{"compound": "PtRuO4", "space_group": "Cmmm, No. 65", "system": "at 6 GPa", "method": "HSE12s+SOC", "remark": "doubtful", "theoretical lowest direct bandgap [eV]": 1.710}
{"compound": "TeP2O6F2", "space_group": "P-3, No. 147", "system": "-1% biaxial strain in the (0001) plane", "method": "r2SCANh", "theoretical lowest direct bandgap [eV]": 5.121}